BiSbI₆ in R3
functional: PBE+D3(BJ)
compression modulus: 14 GPa

Al₆As₂PSb₃ in Cm
functional: PET-OMat-S (machine-learned potential)
compression modulus: 57 GPa

HfGeZrTiO₈ in P2
functional: r2SCAN+D3(BJ)
compression modulus: 196 GPa

MoPb2 in P6422
functional: PBEsol
compression modulus: 106 GPa

Pb₅SnO₈ in P4₂2₁2
functional: MACE-MPA-0 (machine-learned potential)
compression modulus: 45 GPa

Fe2CoCu in Pmmm
functional: SevenNet-l3i5 (machine-learned potential)
compression modulus: 237 GPa

GaInSSe in Cm
functional: PET-OMAD-S+D3(BJ) (machine-learned potential)
compression modulus: 38 GPa

ordered Sn₀.₅Si₀.₅O₂ in Cmmm
functional: rigid-ion Morse (force field)
compression modulus: 259 GPa

Mg4Sn3SiN8 in P3m1
functional: PBEsol
compression modulus: 130 GPa

Pt₃Th in P6₃/mmc
functional: PBEsol
compression modulus: 199 GPa

Al3InN4 in P-43m
functional: r²SCAN
compression modulus: 190 GPa

CuAu-ordered silver indium selenide
functional: r²SCAN
compression modulus: 52 GPa
measured: AgInSe2 (chalcopyrite, I-42d): bulk modulus 42 GPa

AgNiCo₂ in P3m1
functional: PET-OMat-S (machine-learned potential)
compression modulus: 155 GPa

SnV₄Ge₃H₄ in P6̄m2
functional: MACE-MPA-0 (machine-learned potential)
remark: doubtful: it relaxed to a cell whose proportions differ from the given one's by over 8%
compression modulus: 124 GPa

CdHgZnTe3 in Imm2
functional: PET-OMat-S (machine-learned potential)
compression modulus: 36 GPa

Mg₃CaSe₄ in Pm3̄m
functional: LDA
compression modulus: 64 GPa